Q: What does r²SCAN+D3(BJ)+SOC give for the (001) surface of SnGe2 in I41/amd (13.5 Å film, hydrogen-capped)?
A: The ionization energy is 4.48 eV.